- (101)-oriented alpha-cristobalite SiO2 with 4.9 Q3 Si-OH surface sites per nm², band of the Si-O stretch of OH bonded to Si (mixed with the bend of OH bonded to Si; motion of the slab's own bonds; 6 modes per cell) at the reacting site before the step O-H* + HfCp2Me2 → O-Hf(C5H5)2Me* + CH4, computational cell 1.6 nm² in area: rev-vdW-DF2 average interatomic distance in the bonds that stretch 1.644 Å